Calculated properties

Calculations on Al2MgGeN4 in Pmn2_1 with r2SCAN yield a volumetric mass density of 3.89 g/cc, a decomposition energy ΔEd (compound minus competing phases) of 5 meV atom⁻¹ and a cohesive energy (E_coh) of 5.17 eV per atom.

With r2SCAN, we obtain for MoTa4HfAs6 in P3m1 a volumetric mass density of 11.45 g/cc, a decomposition energy ΔEd (compound minus competing phases) of 31 meV atom⁻¹, a cohesive energy (E_coh) of 5.72 eV per atom and an electronic density of states at the Fermi level N(EF) of 0.20 per eV per atom.